RPBE+D4 predicts that O diffusion along the coincidence interface of Cu(111) with two sheets of graphene (12 surface cells on 13 of graphene, rotated 16.1°, with graphene strained by -1.5% and -1.5%) (remark: the same calculation in r2SCAN missed its lab check; an idealized interface) has a segregation energy from the energetically most favorable site in bulk copper (negative if exothermic) of -1.93 eV.